Simulation summary

OFR2 predicts that MgScSe2 (space group P-3m1) has a DOS within ~0.4 eV of EF of 0.365 states/eV per atom.
HSE06 predicts that Ag substituting for Pt (site 1 of 2) in Ti6Pt7Al16 (space group Fm-3m) (1 in 7) has a DOS within ~0.4 eV of EF of 0.228 states/eV per atom.
MS2 gives Cs4H2FBr (space group Pmmm) (remark: doubtful: it includes the strain energy of another functional's geometry) an E_form of -1.2 eV per atom.
optB88-vdW predicts that the (100) face of RhCo2Pt (space group I-4m2) (3.7 Å thin film) has a calculated electronic band gap of 0.0 eV.